r2SCAN run on SrTaO3 in P4/mbm finished: percentage change in lattice constant a for a volume change of 1% = 0.37, relative change in cell parameter c (%) for a relative volume change of 1% = 0.25
r2SCAN run on wurtzite GaAs in P6_3mc finished: hole Fröhlich coupling constant = 0.16, Fröhlich α for electrons = 0.058
r2SCAN+U run on Ni2CaO4 in I4_1/amd (remark: has imaginary modes; without LO-TO splitting) finished: highest optical phonon frequency at Γ = 675 cm^-1
r2SCAN run on Mg2SnGeP4 in I-4, at 300 K finished: lattice thermal conductivity (k_L) = 18 W m⁻¹ K⁻¹, lattice contribution to thermal conductivity in the isotopically pure limit = 19 W m⁻¹ K⁻¹, κ_ph with boundary scattering for 100 nm grains = 7.0 W m⁻¹ K⁻¹, phonon thermal diffusivity D_ph = 12 mm²/s, isochoric heat capacity Cv = 1.55 MJ/(m³ K), specific-heat-weighted anharmonic phonon linewidth in percent of frequency = 0.72